Simulation summary

LAK on r2SCAN geometries run on InGaZnO4 in a low-density amorphous state at 4.75 g/cm³, Zn atom (bonded to 4 O; 3.59 Å from the defect) at an O vacancy (charge 0; the missing O was bonded to 3 In and 1 Ga; nearest metals In at 1.6 Å, In at 2.2 Å, In at 2.5 Å, Ga at 2.6 Å and Zn at 3.4 Å) (remark: such values missed their lab check; a learned potential made the glass) finished: ⁶⁷Zn NMR quadrupolar coupling parameter C_Q = 32.2 MHz